Computed values

At the r²SCAN level, a boron atom occupying a silicon lattice site in ZrSi2 (space group Cmcm) (4c silicon site, first neighbor another silicon atom 2.60 Å away) (remark: not checked against measurements) shows a defect formation energy relative to the lowest-energy B site at the Si-rich limit where a native defect becomes spontaneous of 1.40 eV.